Simulation summary

tetragonal Cu<sub>2</sub>GaAlS<sub>4</sub> (I-42m) by r²SCAN => atomic volume 18 Å3/atom
tetragonal Mn<sub>2</sub>BeSi<sub>3</sub> (P4mm) by r²SCAN => atomic volume 11 Å3/atom
Ni2Cu3Bi3 (P-3) by r²SCAN+rVV10 => atomic volume 20 Å3/atom
monoclinic TaMoO (P2<sub>1</sub>) by r²SCAN => atomic volume 14 Å3/atom
tetragonal Cu<sub>3</sub>Zn<sub>2</sub>O<sub>5</sub> (P-4m2) by r²SCAN => atomic volume 11 Å3/atom
monoclinic Ga<sub>3</sub>TiO<sub>6</sub> (C2/m) by r²SCAN+U => atomic volume 11 Å3/atom
ScBi3As4 (R-3m) by r²SCAN+rVV10 => atomic volume 25 Å3/atom
hexagonal ScBe<sub>3</sub>B<sub>2</sub> (P6/mmm), treated as non-magnetic by r²SCAN => atomic volume 9 Å3/atom
rhombohedral Al<sub>3</sub>SbTe<sub>3</sub> (R3m) by r²SCAN => atomic volume 31 Å3/atom
NiSc2O4 (Pnma) by r²SCAN+U => atomic volume 10 Å3/atom
Mo2MnB2 (P4/mbm) by r²SCAN => atomic volume 11 Å3/atom
orthorhombic Zn<sub>3</sub>FeO<sub>4</sub> (Pmn2<sub>1</sub>) by r²SCAN+U => atomic volume 12 Å3/atom